Calculated properties

r2SCAN predicts that a Mn dopant on an Al site in zincblende AlAs (most favourable atomic arrangement for each defect charge) (remark: not checked against measurements) has an elastic dipole P at charge -1, Fermi level at the valence band maximum, with P_ij = P δ_ij (positive for expansion of the host) of 2.1 eV.